- Sn6Ru5Co in C2/m, (001) biaxial strain, ε = -1.2%: DFT-PBEsol d_max from Ru to its first coordination shell 2.891 angstrom, lattice strain Δd/d0 of the (001) planes 1.560 %
- Ru5Cu3Ni in Imm2: DFT-r2SCAN d_max from Ru to its first coordination shell 2.686 angstrom
- RuPt2NiAl4 in Cmmm, +1% biaxial strain in the (010) plane: DFT-r2SCAN d_max from Ru to its first coordination shell 3.101 angstrom, lattice strain Δd/d0 of the (010) planes -1.498 %
- TaNb2Ru8Co in Cm, -1% biaxial strain in the (001) plane: DFT-r2SCAN d_max from Ru to its first coordination shell 2.784 angstrom, lattice strain Δd/d0 of the (001) planes 0.681 %
- ordered RuAsTe0.5Se0.5 in P-1: DFT-HSE06 d_max from Ru to its first coordination shell 2.894 angstrom
- RuSrO3 in Imma: DFT-r2SCAN d_max from Ru to its first coordination shell 1.992 angstrom
- RuHfGe in Pnma, (100) biaxial strain, ε = -1%: DFT-r2SCAN d_max from Ru to its first coordination shell 2.505 angstrom, lattice strain Δd/d0 of the (100) planes 0.851 %
- C54 Al2Ru, (001) biaxial strain, ε = +1%: DFT-r2SCAN d_max from Ru to its first coordination shell 2.750 angstrom, lattice strain Δd/d0 of the (001) planes -0.483 %